{"formula": "2H-carborundum", "case": "(10-10) surface plane, H-terminated 10.7 Å slab", "xc": "PBE", "distance between the film's outermost nuclei other than H [Å]": 8.877, "shortest distance between two atoms other than H [Å]": 1.881}
{"formula": "SnGe", "sg": "Pmna, orthorhombic", "case": "(100) surface plane, H-terminated 4.3 Å slab", "xc": "r2SCAN", "distance between the film's outermost nuclei other than H [Å]": 2.233, "shortest distance between two atoms other than H [Å]": 2.434}
{"formula": "wurtzite SiGe", "sg": "P63mc", "case": "(11-20) surface, 5.8 Å film, hydrogen-capped", "xc": "PBEsol", "distance between the film's outermost nuclei other than H [Å]": 3.862, "shortest distance between two atoms other than H [Å]": 2.389}
{"formula": "hexagonal-diamond germanium", "case": "(10-10) surface plane, H-terminated 10.4 Å slab", "xc": "PBEsol", "distance between the film's outermost nuclei other than H [Å]": 7.984, "shortest distance between two atoms other than H [Å]": 2.443}
{"formula": "diamond cubic elemental silicon", "sg": "Fd-3m, cubic", "case": "(111) surface plane, H-terminated 9.4 Å slab", "xc": "PBEsol", "distance between the film's outermost nuclei other than H [Å]": 7.008, "shortest distance between two atoms other than H [Å]": 2.347}